Simulation summary

## clean Rh(111) surface, surface Rh atom (bonded to 9 Rh, and to O of the adsorbate; level with the adsorbate-free surface's top heavy atom; one of 2 alike) beside intact adsorbed CF3COOH, surface concentration Γ = 1.01 nm⁻²
r2SCAN ΔSCF on r2SCAN+rVV10 geometries results
remark: its lab check passed, but had no case like this
E_B(Rh 3d5/2) (E_F = 0, calibrated to one experimental line): 307.01 eV
Rh 3d5/2 binding energy shift relative to the substrate peak: -0.21 eV
initial-state part of BE(Rh 3d5/2) − BE(substrate Rh 3d5/2): -0.28 eV
final-state contribution to the Rh 3d5/2 core-level shift relative to the substrate peak: 0.07 eV